oxygen vacancy with 2 incorporated fluorine atoms near the interface of amorphous SiO2 on amorphous InGaZnO4, 0.3 Å into the amorphous SiO2 from interface 1 by HISS (remark: one site in one model; a nearby site is lower; a lower state of another sort isn't counted; not checked against measurements) -> E_reaction (passivation, F2 reservoir) at E_F = E_midgap of amorphous InGaZnO4, negative for exothermic -5.66 eV, energy of the passivation reaction with 2 HF that releases H2 (negative = exothermic), E_F at midgap of amorphous InGaZnO4 0.42 eV
amorphous SiO2 with 4.1×10¹⁴ OH/cm², reaction O-H* + Ru(dmpd)2 → O-Ru(dmpd)* + Hdmpd (Ru(dmpd)2 = bis(2,4-dimethylpentadienyl)ruthenium) at a full inhibitor layer of (dimethylamino)trimethylsilane (bound by SiMe3(NMe2) + H* → SiC3H9* + C2H7N; 2.8 per nm²), 1.45 nm² cell, gas at 10 Pa by transition-state theory on ωB97M-V//r²SCAN+rVV10 (remark: not checked against measurements; from a constrained structure, not a true saddle; one patch of a glass that a learned potential made; the slab has a lower form; with estimated vibrations) -> activation energy for reaction out of the adsorbed state from the Arrhenius equation at 250 °C 3.11 eV, log10(k/s⁻¹) from the adsorbed state at 250 °C -16.4, log10 of the reactive sticking coefficient at 250 °C -29.6
bcc Ta, Rh substitutional by DFT (PBEsol) (remark: this method missed its lab check) -> relaxation volume -5.0 Å³, slope of the defect formation energy versus biaxial strain in the (110) plane (tensile positive) 62 meV/%, dE_f/dε (uniaxial stress ∥ [100], tensile ε > 0) 17 meV/%
conversion of surface-bound SiH4 to surface-bound SiH3 and one H adatom on Rh(111) with acac preadsorbed at an areal density of 1.9 nm⁻², 1.57 nm² cell, acac: acetylacetonate by harmonic transition-state theory on RPBE//rev-vdW-DF2 (remark: an adsorbed state may be short-lived; it may split as it lands; the saddle is mainly another motion than the bond's breaking; the reactant is unbound in this method, so this means little) -> lg(k_fwd/s⁻¹) at 200 °C 11.0, lg(k_fwd/s⁻¹) at 300 °C 11.2, lg(k_fwd/s⁻¹) at 400 °C 11.4
Cu3Al (space group Pmmn), Al on the Cu site, the 4e Cu site, with the a axis shorter than b by RPBE + dilute-defect thermodynamics (remark: not checked against measurements) -> low-T effective defect formation energy, E_f^eff, for the on-stoichiometry crystal 0.33 eV
monoclinic HfO2 (space group P21/c), W on Hf's site, charge +1, spin 1/2, about C1 symmetry, nucleus: Hf with 7 O at 2.03 to 2.23 Å, 3.92 Å from the atom with the most spin by DD-PBE0 on HSE06 geometries (remark: hardly checked against measurements for such a metal; the isotropic part lacks core polarization) -> Hf-177 isotropic HFCC 5.67 MHz, ¹⁷⁷Hf anisotropic hyperfine parameter b (A∥ = a + 2b) 0.36 MHz
bare TiSi2 (C54) (001), reaction HfCp2Me2 → C12H15Hf* + H* (by C-H scission; HfCp2Me2 = bis(cyclopentadienyl)dimethylhafnium), 1.57 nm² cell, gas at 10 Pa by transition-state theory on rev-vdW-DF2//r²SCAN+rVV10 (remark: this method missed its lab check on sticking probabilities; a lower, reacted state exists; assumes that the H is carried off; its electronic state is in doubt; other bonds change too; the slab has a lower form) -> log₁₀ of the net reaction rate per surface site (s⁻¹) at 150 °C, side reactions ignored 4.1, log₁₀ of the net reaction rate per surface site (s⁻¹) at 250 °C, side reactions ignored 4.1, log₁₀ of the net reaction rate per surface site (s⁻¹) at 350 °C, side reactions ignored 4.0, log₁₀ of the net reaction rate per surface site (s⁻¹) at 450 °C, side reactions ignored 3.9
reaction CuCl* → Cu* + Cl* on Al-terminated θ-CuAl2(001) precovered with 6.8 CH3 per nm², 1.46 nm² cell by RPBE//rev-vdW-DF2 (remark: this method puts whole depositions too far uphill; the surface itself rearranges; the layer rearranges into a higher form than its reference, and a lower one may exist; an adsorbed state may be short-lived; an adsorbed atom has sunk below the surface) -> ΔE_rxn (species adsorbed separately) -0.25 eV